Simulation summary

| Crystal | Case | Method | Remark | Packing density with the lowest energy per molecule among 3.64, 4.55 and 5.21 [molecules/nm²] |
|---|---|---|---|---|
| unmodified copper (111) | ordered monolayer of the carboxylic acid C12H25NO2 (R-COOH → RCOO* + ½ H2, R = 11-aminoundecyl) | BEEF-vdW on rev-vdW-DF2 geometries | this kind of calculation missed its lab check | 3.64 |